Calculated properties

## Al₂NP(11-20) surface (P3m1), 6.9 Å film
DFT (LDA) results
electron affinity: 3.80 eV

## η2-AlCu(100) surface, 10.8 Å film
DFT-PBEsol results
density of states within about 0.2 eV of the Fermi energy: 0.317 states/eV per atom

## lanthanum gadolinium oxide (LaGd₃O₆) (Pm), P substituting for O (site 1 of 6), 1 in 18
DFT-HSE06 results
calculated maximum bandgap in the neighbourhood of the Fermi energy: 2.383 eV
calculated HOMO-LUMO gap: 1.513 eV
total magnetic moment per cell: 64 μB
largest local spin magnetic moment μ_spin: 6.882 μB

## intermetallic GdY₂Fe₉ (R3m)
DFT-PBE results
density: 7.620 g/cm^3
average nearest-neighbor distance: 2.583 Å
lattice parameter a: 5.093 Å
lattice constant c: 24.38 Å
mean interatomic distance between yttrium and its 16 nearest neighbouring atoms: 3.086 Å
mean interatomic distance between gadolinium and its 16 nearest neighbouring atoms: 3.057 Å

## KNaBr₂F₈ (I422), neutral Li interstitial, 24-atom cell
HSE06@PBE results
remark: doubtful
calculated maximum bandgap in the neighbourhood of the Fermi energy: 2.448 eV

## AuAg3, (0001) film, about 10 Å thick, with Cu for the outermost Ag
DFT-PBE results
average nearest-neighbor distance: 2.708 Å
distance between the outermost atomic planes: 6.994 Å
distance from a substituent to the closest unsubstituted atom of the slab: 2.708 Å

## zinc cadmium vanadium oxide (ZnCdV₂O₇) (C2)
PET-OMat-S (machine-learned potential) results
atomic volume: 13.8 Å3/atom

## CaF2 (Fm-3m)
r2SCAN+D3(BJ)-ATM results
calculated maximum bandgap in the neighbourhood of the Fermi energy: 8.082 eV
calculated HOMO-LUMO gap: 8.082 eV
experimental value: band gap 12.0 eV (298 K)

## SnS2 (I-42d), (110) surface, 10.8 Å film
DFT-PBE results
calculated min. direct gap: 1.482 eV
experimental value: bulk SnS2 (CdI2 type (C6), P-3m1): smallest direct gap 2.88 eV (direct transition, optical absorption)

## NaBH4 (P42/nmc), (001) surface, 14.5 Å film
DFT-PBEsol results
specific surface energy: 0.16 J m-2

## bulk Janus 3R-MoSSe, isolated sheet, 4 layers
r2SCAN+rVV10 results
remark: doubtful
electron work function: 5.95 eV

## intermetallic RhCo₂(10-10) surface (P-3m1), 6.8 Å film
DFT-PBE results
specific surface energy: 2.23 J m-2

## cobalt nickel silicide (CoNiSi₄) (P4/mmm), (101) facet, 6.2 Å film
DFT (LDA) results
remark: doubtful
density of states within about 0.2 eV of the Fermi energy: 0.239 states/eV per atom

## fcc Pd(001) surface, 9.8 Å film
DFT-r2SCAN results
density of states within about 0.2 eV of the Fermi energy: 1.910 states/eV per atom

## strontium hafnium tin oxide (Sr₂HfSnO₆) (I4/m), (100) facet, 5.8 Å film
DFT-PBE results
average nearest-neighbor distance: 2.102 Å
slab thickness between the outermost nuclei: 4.948 Å
minimum nearest-neighbour distance: 1.933 Å

## fluorite-type LuH₂ (Fm-3m), neutral H self-interstitial, 24-atom cell
DFT-r2SCAN results
density of states within about 0.4 eV of the Fermi energy: 0.165 states/eV per atom

## indium gallium aluminum telluride (InGa₂Al₃Te₆), isolated sheet
PBEsol+D3 results
remark: doubtful
electron affinity: 3.49 eV

## intermetallic Ru₂Pt (Immm)
DFT-PBE results
density of states within about 0.4 eV of the Fermi energy: 0.884 states/eV per atom

## zinc blende FeN (F-43m)
DFT-r2SCAN results
remark: doubtful
density of states within about 0.2 eV of the Fermi energy: 0.564 states/eV per atom
Fermi velocity averaged over the Fermi surface: 3.991 10⁵ m/s

## intermetallic MoAl₂ (P4/mmm), neutral vacant Al site, under +0.75% of biaxial strain in the (001) plane, 48-atom cell, Mo-rich
DFT-PBE results
ΔEf: 3.22 eV

## palladium silicide (PdSi) (Pmmn), (001) facet, 5.0 Å film
WC results
calculated band gap: 0.00 eV
experimental value: bulk PdSi (B31, Pnma): band gap 0 eV (a metal, no gap)

## indium iodide (InI) (Cmcm), isolated sheet, 3 layers
rev-vdW-DF2 results
E_vac − E_VBM: 4.91 eV

## indium selenide (InSe) (R3m), isolated sheet, 3 layers
GLLB-SC results
calculated min. direct gap: 1.594 eV
experimental value: bulk InSe (rhombohedral, R3m): smallest direct gap 1.35 eV

## ordered Ga₀.₂Al₀.₈As(100) surface (Imm2), 6.0 Å film
PBE+D3 results
remark: doubtful: the cell isn't fully relaxed
electron affinity: 4.80 eV

## Zr₃PtS₄Te₄ (Pm), neutral vacant Zr site (site 2 of 3), 24-atom cell, from the pure elements
PET-OMat-S (machine-learned potential) results
remark: doubtful: it includes the strain energy of another functional's geometry
ΔEf: 5.18 eV

## ordered Ge₀.₇Si₀.₃ (Cm), neutral vacant Ge site (site 1 of 7), 30-atom cell, Ge-rich
DFT-PBEsol results
ΔEf: 2.14 eV

## magnesium zinc cadmium telluride (Mg₃Zn₂CdTe₆) (P31m)
DFT-PBEsol results
calculated band gap: 1.29 eV

## titanium tin selenide (TiSnSe₄) (P3m1), neutral Sn self-interstitial, 24-atom cell
DFT (LDA) results
largest local spin magnetic moment μ_spin: 0.000 μB

## intermetallic WMoCuAl₅ (P4/mmm), Ta substituting for Mo, 1 in 4
revPBE results
density of states within about 0.4 eV of the Fermi energy: 0.196 states/eV per atom

## MgZnBr₃Cl (P-1)
PBE0 results
calculated band gap: 5.51 eV

## Ta (Im-3m), (111) surface, 13.3 Å film
DFT-r2SCAN results
electron work function: 3.74 eV
experimental value: work function 4 eV (single crystal, (111) face, linear temperature fit extrapolated to 0 K, thermionic emission)

## K₃AuSi₃Ge (Pmn2₁)
DFT-PBEsol results
enthalpy of formation: -0.18 eV per atom